Simulation summary

crystal & space group & case & theory & result & lab value \\
\hline
Cs2ZnSeSO6 & R-3m & -0.5% biaxial strain in the (0001) plane & DFT (PBEsol) & cell length a 5.494 Å; c lattice constant 42.23 Å; density ρ 4.857 g cm⁻³; average nearest-neighbor distance 1.945 Å; minimum first-shell distance around Cs 3.065 Å; maximum distance from Cs to its first-shell neighbors 3.738 Å & - \\
Pb4 S2 Sn1 Te3 & C2/m & +1% biaxial strain in the (001) plane & DFT (PBEsol) & cell length a 13.97 Å; unit cell dimension b 6.298 Å; c lattice constant 9.754 Å; density ρ 7.646 g cm⁻³; average nearest-neighbor distance 2.989 Å; minimum first-shell distance around Te 3.119 Å & - \\
Mo2BC & I-4m2 & - & DFT (PBEsol) & cell length a 3.100 Å; c lattice constant 16.42 Å; density ρ 9.043 g cm⁻³; average nearest-neighbor distance 2.073 Å; minimum first-shell distance around Mo 2.282 Å; maximum distance from Mo to its first-shell neighbors 2.446 Å & Mo2BC (Cmcm): density = 8.74 g/cm³ (from unit cell) \\
Co1 Ge1 Pt5 Si2 & Pm & +2% biaxial strain in the (001) plane & DFT (PBEsol) & cell length a 6.442 Å; unit cell dimension b 3.670 Å; c lattice constant 6.280 Å; density ρ 15.02 g cm⁻³; average nearest-neighbor distance 2.389 Å; minimum first-shell distance around Co 2.317 Å & - \\
Ba3Ti3O8 & C2/m & +1% uniaxial strain along [100] & DFT (PBE) & cell length a 10.19 Å; unit cell dimension b 5.670 Å; c lattice constant 7.015 Å; density ρ 5.604 g cm⁻³; average nearest-neighbor distance 2.154 Å; minimum first-shell distance around O 1.899 Å & - \\
Cs4FeGe2O7 & P-1 & - & PBE+U & cell length a 6.772 Å; unit cell dimension b 7.719 Å; c lattice constant 7.791 Å & - \\
ordered HgS0.5Se0.5 & P3m1 & -2.4% biaxial strain in the (0001) plane & DFT (PBEsol) & cell length a 4.152 Å; c lattice constant 7.123 Å; density ρ 7.999 g cm⁻³; average nearest-neighbor distance 2.557 Å; minimum first-shell distance around Hg 2.523 Å; maximum distance from Hg to its first-shell neighbors 2.643 Å & - \\
yttrium hafnate pyrochlore & - & at 4 GPa & DFT (PBEsol) & cell length a 10.31 Å; density ρ 7.831 g cm⁻³; average nearest-neighbor distance 2.096 Å; minimum first-shell distance around O 2.045 Å; maximum distance from O to its first-shell neighbors 2.233 Å; volumetric change -2.082 % & - \\
Ba1 Cr1 F7 Ni1 & C2 & - & PBE+U & cell length a 10.93 Å; unit cell dimension b 9.988 Å; c lattice constant 5.601 Å; conventional-cell β 117.4 degrees & - \\
NbW3S8 & Pmm2 & -1.2% uniaxial strain along [001] & PBE+D3(BJ) & cell length a 3.200 Å; unit cell dimension b 11.99 Å; c lattice constant 5.467 Å; density ρ 7.132 g cm⁻³; average nearest-neighbor distance 2.407 Å; minimum first-shell distance around S 2.397 Å & - \\
ordered Hf0.2Zr0.8N & I4/m & - & r2SCAN meta-GGA & cell length a 7.230 Å; c lattice constant 4.575 Å; density ρ 8.519 g cm⁻³; average nearest-neighbor distance 2.261 Å & - \\
NiFe & Pm-3m & at 7.5 GPa & DFT (PBE) & cell length a 2.821 Å; density ρ 8.475 g cm⁻³; average nearest-neighbor distance 2.443 Å; minimum first-shell distance around Ni 2.443 Å; maximum distance from Ni to its first-shell neighbors 2.443 Å; volumetric change -3.846 % & NiFe (tetrataenite, P4/mmm) at ambient pressure: density = 8.275 g/cm³ (calculated from cell) \\
ordered MoS0.5Se1.5 & Pmn21 & -1.6% biaxial strain in the (001) plane & r²SCAN+D3(BJ) & cell length a 3.216 Å; unit cell dimension b 5.566 Å; c lattice constant 12.96 Å; density ρ 6.599 g cm⁻³; average nearest-neighbor distance 2.452 Å; minimum first-shell distance around S 2.389 Å & - \\
TiTa2NbRu4 & Cmmm & at 16 GPa & DFT (PBE) & cell length a 6.476 Å; unit cell dimension b 8.539 Å; c lattice constant 4.267 Å; density ρ 12.77 g cm⁻³; average nearest-neighbor distance 2.648 Å; minimum first-shell distance around Ru 2.594 Å & - \\
rock-salt BaS & Fm-3m & at 2 GPa & r2SCAN meta-GGA & cell length a 6.335 Å; density ρ 4.425 g cm⁻³; average nearest-neighbor distance 3.168 Å; minimum first-shell distance around Ba 3.168 Å; maximum distance from Ba to its first-shell neighbors 3.168 Å; volumetric change -3.987 % & BaS (Fm-3m) at ambient pressure: density = 4.25 g/cm³ (given as specific gravity); BaS (NaCl type, Fm-3m) at ambient pressure: a = 6.388 Å (294 K) \\
Ti3Ni3Al2 & Pm & - & DFT (PBEsol) & cell length a 5.060 Å; unit cell dimension b 4.170 Å; c lattice constant 5.301 Å; density ρ 5.840 g cm⁻³; average nearest-neighbor distance 2.499 Å; conventional-cell β 108.2 degrees & - \\
Al1 N4 Sc2 Y1 & R3m & - & DFT (PBE) & cell length a 3.205 Å; c lattice constant 31.15 Å; density ρ 4.705 g cm⁻³; average nearest-neighbor distance 2.236 Å & - \\
Br2 Cr1 Ga1 S2 & Pmm2 & - & rev-vdW-DF2 & cell length a 3.551 Å; unit cell dimension b 4.819 Å; c lattice constant 7.965 Å; density ρ 4.212 g cm⁻³; average nearest-neighbor distance 2.453 Å & - \\
KLaSn2O6 & P4/mmm & -3% uniaxial strain along [001] & DFT (PBEsol) & cell length a 4.079 Å; c lattice constant 7.931 Å; density ρ 6.436 g cm⁻³; average nearest-neighbor distance 2.167 Å; minimum first-shell distance around La 2.669 Å; maximum distance from La to its first-shell neighbors 2.884 Å & - \\
C1 Hf4 N2 & Cmme & at 10 GPa & r2SCAN meta-GGA & cell length a 6.340 Å; unit cell dimension b 9.019 Å; c lattice constant 6.338 Å; density ρ 13.82 g cm⁻³; average nearest-neighbor distance 2.210 Å; minimum first-shell distance around Hf 2.168 Å & - \\
Sb3 Th5 & P63/mcm & at 2 GPa & r2SCAN meta-GGA & cell length a 9.331 Å; c lattice constant 6.377 Å; density ρ 10.54 g cm⁻³; average nearest-neighbor distance 3.172 Å; minimum first-shell distance around Th 3.166 Å; maximum distance from Th to its first-shell neighbors 3.394 Å & - \\
chalcopyrite ZnGeP2 & I-42d & - & r2SCAN meta-GGA & cell length a 5.444 Å; c lattice constant 10.73 Å; density ρ 4.178 g cm⁻³; average nearest-neighbor distance 2.339 Å; minimum first-shell distance around P 2.332 Å; maximum distance from P to its first-shell neighbors 2.360 Å & a = 5.465, c = 10.771 Å (chalcopyrite, 298 K), density = 4.17 g/cm³ (chalcopyrite) \\
Cd1 Mg2 O4 Zn1 & Pm & +0.8% biaxial strain in the (001) plane & DFT (PBE) & cell length a 5.433 Å; unit cell dimension b 3.387 Å; c lattice constant 5.844 Å; density ρ 4.484 g cm⁻³; average nearest-neighbor distance 2.016 Å; minimum first-shell distance around Zn 1.991 Å & - \\
TiIrCo2 & P4/mmm & - & r2SCAN meta-GGA & cell length a 3.662 Å; c lattice constant 3.664 Å; density ρ 12.10 g cm⁻³; average nearest-neighbor distance 2.589 Å; minimum first-shell distance around Co 2.589 Å; maximum distance from Co to its first-shell neighbors 2.590 Å & - \\